First-principles data

Crystal, Symmetry, Case, Method, Work function [eV]
KPtGa₆, P4/nmm, (1 0 1)-oriented surface, DFT (r2SCAN), 3.9
Zr₃TiO, Pm-3m, (3 1 0)-oriented surface, DFT (r2SCAN), 3.2